formula  space group  case  functional  remark  result  experimental value
CrCo3  P4/mmm  neutral Cr vacancy (V_{Cr}), 32-atom supercell, Co-rich conditions  r2SCAN meta-GGA  doubtful  formation energy 0.38 eV  -
HfZr3Sb2P2  P3m1  neutral Hf-on-Sb antisite defect (Hf_{Sb}) (next to 3 Hf and 3 Zr), 32-atom supercell, elemental reference states  HSE06 hybrid DFT  doubtful: it includes the strain energy of another functional's geometry  formation energy 5.19 eV  -
Sr2Ag3AlSn4  P-4m2  neutral Ag-on-Sn antisite (site 1 of 3), 30-atom cell  r2SCAN+D3(BJ)-ATM  -  density of states within about 0.4 eV of the Fermi level 0.278 states/eV per atom  -
RuRh2Co  P4/mmm  neutral Co vacancy (V_{Co}), 32-atom supercell, elemental reference states  DFT (PBEsol)  -  formation energy 1.81 eV  -
FeCoSi(10-10)  P-62m  15.2 Å thick layer  HISS  doubtful: it includes the strain energy of another functional's geometry  surface energy 2.01 J/m²  -
NbMoCr2N2  P4mm  neutral Nb-on-Cr antisite defect (Nb_{Cr}) (site 2 of 2), 24-atom supercell, elemental reference states  LAK  doubtful: it includes the strain energy of another functional's geometry  formation energy 0.21 eV  -
RhAlCl6  -  substitutional Co on the Rh site (Co_{Rh}) in a sheet, sublattice concentration 1/4  GAM  -  electron affinity 5.69 eV  -
ScNi2Cu4(101)  I4/mmm  11.2 Å thick layer  DFT (PBEsol)  -  surface energy 2.03 J/m²  -
FeCo2(110)  C2/m  10.2 Å thick layer  DFT (PBEsol)  -  density of states within about 0.2 eV of the Fermi level 1.051 states/eV per atom; largest spin moment on one atom 2.891 μB  -
HfTaAu(100)  P4/nmm  8.6 Å thick layer  r2SCAN meta-GGA  -  density of states within about 0.2 eV of the Fermi level 0.780 states/eV per atom  -
PdNi  P3m1  (11-20) surface, 4.0 Å film  MEAM (force field)  -  surface energy 1.62 J/m²  -
BaSrPtO3  C2/m  -  HSE06 hybrid DFT  -  calculated band gap 2.12 eV  -
BaRhZn2(11-20)  R3m  6.5 Å thick layer  HSE06 hybrid DFT  doubtful: it includes the strain energy of another functional's geometry  surface energy 0.70 J/m²  -
Zr2Nb(100)  P4/nmm  8.3 Å thick layer  optB88-vdW  -  density of states within about 0.2 eV of the Fermi level 1.419 states/eV per atom  -
NiZn5  Amm2  -  DFT (PBEsol)  -  bulk modulus 120 GPa  -
MgFe3O4  Pm-3m  -  DFT (PBEsol)  -  bulk modulus 191 GPa  Mg0.25Fe0.75O (alloy, magnesiowüstite, Fm-3m): bulk modulus 151 GPa (single crystal, slightly cation-deficient, contains some Fe3+, hydrostatic compression)
Ni5Cu2  C2/m  -  HSE06 hybrid DFT  -  density of states within about 0.4 eV of the Fermi level 0.246 states/eV per atom; largest spin moment on one atom 1.157 μB  -
HgMnO3  R-3  neutral Hg-on-Mn antisite defect (Hg_{Mn}), supercell size: 40 atoms  DFT (PBEsol)  -  net spin moment of the cell 2.97 μB; largest spin moment on one atom 2.235 μB  -
CsKZnSn  Ama2  -  DFT (PBEsol)  without LO-TO splitting  highest zone-center phonon frequency 232 cm⁻¹  -
ZrPt7Ge2  I4/mmm  -  MACE-MPA-0 (machine-learned potential)  -  shear modulus (Hill average) 58.77 GPa; Young's modulus (Hill average) 160.1 GPa; elastic constant C11 267.5 GPa; elastic constant C12 176.8 GPa; elastic constant C13 157.8 GPa; elastic constant C33 228.6 GPa  -
TiSi(010)  Cmmm  6.2 Å thick layer  r2SCAN meta-GGA  -  density of states within about 0.2 eV of the Fermi level 0.700 states/eV per atom  -
ZrTi2TaN4  P2/m  substitutional F on the N site (F_{N}) (next to 2 Ta, 3 Ti and 1 Zr), sublattice concentration 1/16  HSE06 hybrid DFT  -  density of states within about 0.4 eV of the Fermi level 0.299 states/eV per atom  -
HfMn4P2  P42/mnm  (001) surface, 9.0 Å film  DFT-LDA  doubtful: it includes the strain energy of another functional's geometry  surface energy 3.21 J/m²  -
ordered GaSe0.5S0.5  -  neutral Ga vacancy (V_{Ga}) (next to 1 Ga, 2 S and 1 Se) in a sheet, supercell size: 32 atoms  HISS  doubtful  ionization potential 6.43 eV  -